Calculated properties

According to rSCAN, KNaBr2 (space group P-3m1) (on the lattice of KAgBr2) has a m_h* (harmonic average over directions) of 1.141 m₀.

At the SCAN level, HAlO2 (space group Pa-3) (+0.8% uniaxial strain along [001]) shows a m_h* (harmonic average over directions) of 1.125 m₀, a strain energy E_s of 0.449 meV/atom and a longitudinal stress in uniaxial tension (+) or compression (−) of 3.466 GPa.

At the DFT-LDA level, tetragonal potassium niobate (ε_[110] = -0.75%, uniaxial) (remark: doubtful) shows a m_h* (harmonic average over directions) of 1.478 m₀.

At the AM05 level, O₆PbSrZr₂ (space group No. 121) shows a m_h* (harmonic average over directions) of 1.721 m₀.

According to DFT (PBE), CGeRb₄S₂Si₂ (space group No. 8) (ε_[100] = +2.4%, uniaxial) (remark: doubtful) has a m_h* (harmonic average over directions) of 2.398 m₀.

According to r2SCAN meta-GGA, CdTe₂Zn (space group No. 156) has a m_h* (harmonic average over directions) of 0.250 m₀.

At the DFT (PBEsol) level, AlAs₂Ga (space group No. 156) shows a m_h* (harmonic average over directions) of 0.162 m₀.

As measured, GaP (F-43m) has a hole mass of 0.6 m_e (weighted average). According to TASK, wurtzite gallium phosphide (space group No. 186) has a m_h* (harmonic average over directions) of 0.299 m₀.

At the DFT (PBE) level, fluorite CdF2 (space group Fm-3m) (on the lattice of CaF2) shows a m_h* (harmonic average over directions) of 2.746 m₀.

According to PBE+D3, Al₂AsSb (space group No. 156) (ε_[11̄00] = +1%, uniaxial) has a m_h* (harmonic average over directions) of 0.232 m₀, a strain energy E_s of 0.736 meV/atom and a longitudinal stress in uniaxial tension (+) or compression (−) of 0.883 GPa.

At the revPBE level, GeO₂Zn (space group No. 36) shows a m_h* (harmonic average over directions) of 0.715 m₀.

According to GLLB-SC, HfS₄Zr (space group No. 164) (ε_[11̄00] = -1.6%, uniaxial) has a m_h* (harmonic average over directions) of 0.701 m₀.